compound	space group	system	theory	result	observed
hexagonal ordered Hg0.5Cd0.5S	P6_3mc	applied [0001]–[11-20] shear of +2.25%	SevenNet-l3i5+D3(BJ) (machine-learned potential)	strain energy per atom 0.405 meV per atom; shear stress 0.226 GPa	-
InAl3O6	R3	on the lattice of InGa3O6	GGA-PBEsol	electron effective mass 0.30 m_0	-
tetragonal Hg2Ge	I4_1/amd	-	rev-vdW-DF2	D(E) averaged from about 0.2 eV below to about 0.2 eV above E_F 0.455 states/eV per atom	-
wurtzite ZnS	P63mc	-1.5% biaxial strain in the (0001) plane	GW (G0W0@PBE)	calculated lowest direct bandgap 3.220 eV	unstrained ZnS (2H, P63mc): band gap 3.91 eV (2 K, gap at Gamma)